Mg substituting for Al at the Σ5 (310)[001] symmetric tilt grain boundary in CsCl-type NiAl, substituting on the most compressed Al site, one solute atom per 0.78 nm²; DFT (r2SCAN) (remark: not checked against measurements); E$_{seg}$ relative to a substitutional site in bulk NiAl (negative if bound) 0.12 eV